## hydroxylated m-HfO₂(1̄11) termination (per nm²: 2.3 terminal OH, 2.3 μ-OH, 2.3 H₂O), N atom (in C2H7N, which has no bond to the surface; bonded to H and 2 C; accepting an H bond from O, donating an H bond to O) of reacted Hf(NMe2)4 (split into C6H19HfN3 (with H from the slab, on Hf and O) and C2H7N (with H from the slab, with no bond to the surface)), surface coverage 0.76 nm⁻²
HSE06 ΔSCF on r2SCAN+rVV10 geometries results
remark: not checked against measurements; other products may be lower
N 1s binding energy minus that of N bonded to 2 C and one Hf in Hf(NMe2)4 gas: 1.89 eV

## bare anatase TiO2(101), N atom (bonded to N and C) of intact adsorbed benzotriazole, coverage 0.86 per nm²
r2SCAN ΔSCF on r2SCAN+rVV10 geometries results
remark: not checked against measurements
core-level N 1s binding-energy shift (relative to N bonded to N and C in gaseous benzotriazole): -0.18 eV
initial-state part of the N 1s shift (relative to N bonded to N and C in gaseous benzotriazole): 1.08 eV
final-state (screening) part of the N 1s shift (relative to N bonded to N and C in gaseous benzotriazole): -1.26 eV

## (OH + H)/Ge(100)-(2×1) (one pair per dimer, all OH on one side of the row), N atom (in F2N; bonded to 2 F, and to Ge of the surface) of reacted NF3 (split into F2N (on Ge) and F (on Ge)), surface coverage 0.78 nm⁻²
HSE06 ΔSCF on r2SCAN+rVV10 geometries results
remark: not checked against measurements; other products may be lower; less sure, as electrons probably drifted into a level that the hole pulls down
N 1s CLS relative to N coordinated to 3 F in an isolated NF₃ molecule: -7.32 eV

## a-InGaZnO₄ functionalized with OH at 6.9 groups/nm², N atom (bonded to H, C and Si) of intact adsorbed SiH2(NHtBu)2, surface coverage 0.43 nm⁻²
HSE06 ΔSCF on r2SCAN+rVV10 geometries results
remark: not checked against measurements; one small patch, and a learned potential made the glass; the surface is metastable, as it has a lower form; a bond of the surface opens
core-level N 1s binding-energy shift (relative to N bonded to H, C and Si in gaseous SiH2(NHtBu)2): -1.09 eV